Computed values

Sn₄SrSe₅ (space group Immm, orthorhombic) by HSE06 → lattice constant a 4.300 Å, lattice constant b 6.072 Å, lattice constant c 21.54 Å, density 5.652 g/cm³, mean distance to the nearest neighbour 3.015 Å
AgIn4AlSe8 (space group P-42m) by MS2 → theoretical smallest direct gap 0.901 eV
AlGaO₂ (space group R-3m, rhombohedral) by r2SCAN+D4 → density of states within about 0.2 eV of the Fermi level 0.008 states/eV per atom
Zn₃CdSe₂Te₂ (space group Pm, monoclinic), (010) biaxial strain, ε_∥ = -3.6%, ε_⊥ = 0 by Stillinger-Weber (force field) → lowest optical phonon at the zone centre (negative if imaginary) 71.48 cm⁻¹
InAuI₄ (space group I-4, tetragonal) by PBEsol+D3 → volume 36.2 Å³ per atom
Zn₃CdSe₄ (space group P-4m2, tetragonal), +0.75% (110) biaxial strain by HSE06 → lattice constant a 4.092 Å, lattice constant c 11.78 Å, density 5.255 g/cm³, mean distance to the nearest neighbour 2.502 Å, shortest distance from Se to its first shell of neighbours 2.480 Å, longest distance from Se to its first shell of neighbours 2.641 Å
hexagonal ZnSe, -3% (10-10) biaxial strain by r2SCAN → static dielectric constant 8.9 [measured: unstrained ZnSe (zincblende, F-43m): static permittivity 9.2]
AuPdCa₂ (space group Fm-3m, cubic), +0.5% (110) biaxial strain by HSE06 → volume 23.5 Å³ per atom
Ga₂Cu₂SeS₃ (space group C2, monoclinic) by r2SCAN+D3(BJ)-ATM → mean electron effective mass 0.15 electron masses
CoPt2NiSi2 (space group R3m), +1.5% biaxial strain in the (0001) plane, other dimensions held by SevenNet-0 (machine-learned potential) (remark: doubtful: it relaxed to a cell whose proportions differ from the given one's by over 8%; without LO-TO splitting) → highest zone-center phonon frequency 326 cm⁻¹
BaSr2Ga3 (space group P-1) by PBEsol → transverse speed of sound in a polycrystal 1.798 km/s, elastic Debye temperature 183.0 K
CdMg4S2Se3 (space group R3m) by PBEsol → volume 25.1 Å³ per atom
YCo2SiAs (space group Fmm2) by PBEsol → density of states within about 0.4 eV of the Fermi level 0.677 states/eV per atom, spin polarisation near the Fermi level 13.50 %, largest spin moment on one atom 0.373 μB
ZnAu₂CaSr (space group Imm2, orthorhombic) by r2SCAN → density 7.951 g/cm³, mean distance to the nearest neighbour 2.885 Å, lattice constant a 4.260 Å, lattice constant b 6.358 Å, lattice constant c 9.053 Å, mean distance from the Au site to its 10 nearest neighbours 3.085 Å
AlGaCaSe₂S₂ (space group P2₁, monoclinic) by r2SCAN → mean distance from S to its 2 nearest neighbours 2.288 Å, mean distance from Se to its 2 nearest neighbours 2.404 Å
PbCdSSe (space group P3m1) by r2SCAN (remark: doubtful) → mean electron effective mass 0.24 electron masses